Simulation summary

| Formula | System | Theory | Remark | Surface-normal component of the infrared intensity per cell [km/mol] |
|---|---|---|---|---|
| α-cristobalite SiO₂(101) slab bearing 4.9 single silanols (≡Si-OH) per square nanometer of surface | band of the O-C stretch of CH bonded to two C and O (mixed with the Si-O stretch of OH bonded to Si; the lower in wavenumber of 2 such; one mode per cell) at the reacting site after the step O-SiMe3* + [AlMe2(OiPr)]2 → O-Al2Me3(OiPr)2* + SiMe4 (earlier: SiMe3(NMe2) binds at O-H and loses NMe2 as HNMe2), in-plane cell area of 1.6 nm² | PBEsol | not checked against measurements; the product may have lower forms | 0.1 |